Crystal; Case; Theory; Remark; E_b (>0 bound) vs. interstitial H at 9.1 Å in In0.5Ga0.5As, E_F = E_VBM(In0.5Ga0.5As) [eV]; Energy gained by moving H from an interstitial site 9.1 Å into In0.5Ga0.5As to the bound site, E_F at the gap centre of In0.5Ga0.5As [eV]; Hydrogen binding energy (> 0 if bound) relative to the interstitial 9.1 Å within In0.5Ga0.5As, E_F at the CBM of In0.5Ga0.5As [eV]
Si on As's site with added H near the interface of Al2O3 on As-terminated In0.5Ga0.5As(001); 3.8 Å below the upper Al2O3/As-terminated In0.5Ga0.5As(001) interface (interface 1), in the In0.5Ga0.5As; HSE06; "one site in one model; not checked against measurements"; 0.96; 0.96; 0.96